Task: estimate the r2SCAN result for TmCuAs2 (100) in P4/nmm, no. 129 (outermost layer TmCuAs2, subsurface TmCuAs2).
Answer: mean in-plane tensile surface stress 0.4 N/m

Task: estimate the r²SCAN+rVV10 result for the (100) surface of Cs2Te2 in Pbam (ending in Cs over Te).
Answer: mean in-plane tensile surface stress -0.3 N/m

Q: What does r2SCAN give for NdAuAl (001) in Pnma, no. 62 (outermost layer Nd, subsurface Au)?
A: The mean in-plane tensile surface stress is 2.7 N/m.

Task: estimate the r2SCAN result for CaLa2O4 (001) in Pnma, no. 62 (outermost layer O, subsurface O and Ca).
Answer: mean in-plane tensile surface stress 0.7 N/m

Task: estimate the r2SCAN result for BaTiSeS2 (130) in C2221, no. 20 (outermost layer Se (out of SeS), subsurface S (out of SeS) and Ba2Ti2S2).
Answer: mean in-plane tensile surface stress 0.0 N/m

Q: What does r2SCAN give for the (210) surface of Mg2Au in Pnma (ending in MgAu over Mg)?
A: The mean in-plane tensile surface stress is 1.3 N/m.

Q: What does r2SCAN give for InZr3N2 (10-10) in P63/mmc, no. 194 (outermost layer 0.5 In (out of InZr), subsurface Zr (out of ZrN), N (out of ZrN), In0.5Zr (out of InZr) and ZrN)?
A: The mean in-plane tensile surface stress is 2.8 N/m.

Q: What does r2SCAN give for the (112) surface of MoCo2B4 in Immm (ending in B over CoB)?
A: The mean in-plane tensile surface stress is 4.7 N/m.

Q: What does r2SCAN give for Y3Rh3Ga8 (001) in Immm, no. 71 (outermost layer YGa2, subsurface 2 Ga)?
A: The mean in-plane tensile surface stress is 1.5 N/m.

Q: What does r2SCAN give for epsilon-Bi2O3 (010) (outermost layer O, subsurface Bi)?
A: The mean in-plane tensile surface stress is 0.1 N/m.

Task: estimate the r2SCAN result for Sr3MgTa2O9 (01-12) in P-3m1, no. 164 (outermost layer half a layer of O, subsurface SrTaO).
Answer: mean in-plane tensile surface stress 1.1 N/m

Q: What does r2SCAN give for VAu4 (101) in I4/m, no. 87 (outermost layer Au, subsurface Au and V)?
A: The mean in-plane tensile surface stress is 1.9 N/m.

Task: estimate the r2SCAN result for Ruddlesden-Popper K3Zn2F7 (001) (outermost layer F, subsurface K).
Answer: mean in-plane tensile surface stress 0.3 N/m

Q: What does r2SCAN give for Sc3Ir4Zn (100) in P4/mmm, no. 123 (outermost layer half a layer of Ir, subsurface Sc3Zn)?
A: The mean in-plane tensile surface stress is 1.1 N/m.

Task: estimate the r2SCAN result for La3Ni4Al2 (100) in C2/m, no. 12 (outermost layer half a layer of La, subsurface Ni).
Answer: mean in-plane tensile surface stress 0.7 N/m

Q: What does r2SCAN give for LaPt2B (10-10) in P6222, no. 180 (outermost layer half a layer of LaB, subsurface 2 Pt)?
A: The mean in-plane tensile surface stress is 1.1 N/m.